First-principles data

r²SCAN run on CaAl3Ge (I4mm, #107) finished: unscreened Drude plasma frequency ħω_p = 5.44 eV, minimum unscreened ħω_p over polarizations = 4.48 eV, position of the lowest plasmon resonance = 14.00 eV, percentage of solar radiation absorbed by an opaque slab = 40 %, T_lum (film thickness 10 nm) = 17 %, hyperbolic bandwidth = 0.00 eV
r²SCAN shifted to the HSE06 gap run on KAgSO4 (P31c, #159) finished: photon energy hν at the 1 per micron onset of direct absorption = 5.32 eV, computed E_onset − Eg = 0.91 eV, photon energy hν at the 10 per micron onset of direct absorption = 6.48 eV, direct contribution to the absorption coefficient at 589 nm = 0.00 per μm, η_max of an ideal 0.5 μm thick solar cell (direct transitions only) = 0.0 %
HSE06 run on CoPd3Cu (C2/m) finished: computed bandgap energy = 0.00 eV
r²SCAN run on Cr2AsN (Pmmn) finished: Cr 3d electron count per atom (filled states) = 4.7, mean energy of the filled chromium 3d states measured from the Fermi level = -3.11 eV, As 4s electron count per atom (filled states) = 1.6, mean energy of the filled arsenic 4s states measured from the Fermi level = -12.04 eV, As 4p electron count per atom (filled states) = 3.7, mean energy of the filled arsenic 4p states measured from the Fermi level = -3.97 eV
r²SCAN run on Ba8AuGa2 (C2/m, #12) finished: elastic constant C11 = 21.4 GPa, elastic constant C12 = 11.9 GPa, elastic constant C13 = 10.8 GPa, elastic constant C22 = 28.0 GPa, elastic constant C23 = 10.4 GPa, elastic constant C33 = 23.9 GPa
r²SCAN run on Ti3IrS6 (R-3, #148) finished: interband ε2 averaged over 800–2500 nm = 25
r²SCAN run on Hf2TiP2 (P4/mbm) finished: reflectance at 450 nm = 45 %, reflectance at 550 nm = 47 %, reflectance at 633 nm = 48 %, reflectance at 650 nm = 48 %
r²SCAN+rVV10 run on NaAlGeSe3 (P21/m, #11) finished: Ge–Se nearest-neighbor distance = 2.50 angstrom, Al–Se nearest-neighbor distance = 2.56 angstrom, Na–Se nearest-neighbor distance = 2.90 angstrom
r²SCAN run on Zr2ZnIn (P4/mmm, #123) finished: electric field gradient (EFG) Vzz at zirconium nuclei = 1.98 ×10²¹ V/m², EFG asymmetry parameter η at the Zr site = 0.00, modulus of the zirconium nuclear quadrupole coupling e²Qq/h = 8.42 MHz, highest zero-field quadrupole resonance frequency of the Zr nuclei = 2.53 MHz, electric field gradient (EFG) Vzz at zinc nuclei = -4.07 ×10²¹ V/m², EFG asymmetry parameter η at the Zn site = 0.00
r²SCAN run on Y3TeO7 (Cmcm, #63) finished: unscreened Drude plasma frequency ħω_p = 1.38 eV, minimum unscreened ħω_p over polarizations = 0.54 eV, position of the lowest plasmon resonance = 1.05 eV, threshold photon energy ħω_ib for interband absorption = 2.93 eV, optical transparency window width ΔE above the plasmon = 1.87 eV, percentage of solar radiation absorbed by an opaque slab = 84 %
r²SCAN run on Gd2Mo4O15 (P-1, #2) finished: electron effective mass in a direction tilted 17 degrees from the c axis = 12 m_0, electron effective mass at 21° from the normal to the bc plane = 20 m_0
r²SCAN run on Ta4NiGe (I422, #97) finished: unscreened Drude plasma frequency ħω_p = 2.13 eV, minimum unscreened ħω_p over polarizations = 1.93 eV, position of the lowest plasmon resonance = 20.56 eV, percentage of solar radiation absorbed by an opaque slab = 44 %, T_lum (film thickness 10 nm) = 25 %, hyperbolic bandwidth = 0.00 eV
r²SCAN run on Na4Ho3BiO8 (R-3m, #166) finished: Ho–O nearest-neighbor distance = 2.28 angstrom, Bi–O nearest-neighbor distance = 2.37 angstrom, Na–O nearest-neighbor distance = 2.45 angstrom
r²SCAN+rVV10 run on Na(NO3)2(O2) (P-1, #2) finished: hull distance = 65 meV/atom, cohesive energy = 3.54 eV atom⁻¹, calculated density = 2.19 g/cc
r²SCAN run on LaRu2Si2N (I4/mmm, #139) finished: reflectance at 450 nm = 42 %, reflectance at 550 nm = 40 %, reflectance at 633 nm = 40 %, reflectance at 650 nm = 39 %
r²SCAN run on Sc3PdO (Cmcm, #63) finished: average Bader charge of Sc = 1.40 e, average Bader charge of Pd = -2.44 e, average Bader charge of O = -1.56 e